Simulation summary

Crystal	Symmetry	Theory	Remark	Heat of formation [eV atom⁻¹]
TiGe₂O₆	C2	DFT-LDA	doubtful: it includes the strain energy of another functional's geometry	-2.30